formula & space group & system & functional & result \\
\hline
MgO$_2$Sn & P2$_1$/m, No. 11 & - & r2SCAN0 & theoretical band gap E$_g$ 3.49 eV \\
Al$_2$B$_2$BaO$_7$ & R32, No. 155 & +3% (0001) biaxial strain & DFT-PBEsol & total energy per atom referenced to zero strain 14.08 meV/atom; direction-averaged in-plane stress σ$_{ip}$ (positive for tension) 5.378 GPa \\